| Formula | Symmetry | Case | Method | Computed bandgap [eV] |
|---|---|---|---|---|
| Mg2RuIn | P63/mmc | - | DFT-HSE06 | 0.0 |
| GeF4 | I-43m | - | HSE06+D3 | 8.2 |
| Pb2HfO4 | P42/mbc | lattice parameters set to Sn2HfO4 values | DFT-HSE06 | 3.1 |
| NiAu3 | P4/mmm | (001) in-plane biaxial strain of -3% | mBEEF | 0.0 |
| Nb6V | C2/m | - | optB86b-vdW | 0.0 |
| In3Ga3NPSb4 | Pmm2 | - | DFT-HSE06 | 0.0 |
| Fe2PdPt | I-4m2 | - | PBEsol+SOC | 0.0 |
| HgZn3Se3Te | Pmm2 | - | DFT-PBEsol | 0.4 |